{"formula": "niobium metal", "sg": "Im3̄m", "case": "substitutional Fe impurity", "xc": "DFT-PBEsol", "remark": "it's magnetic in only some functionals", "local magnetic moment of the Fe defect atom along the cell's [μB]": 0.00}